First-principles data

Formula  Symmetry  Theory  Energy of formation [eV per atom]
Y$_4$PdCu$_2$Zn  No. 166  GGA-PBEsol  -0.4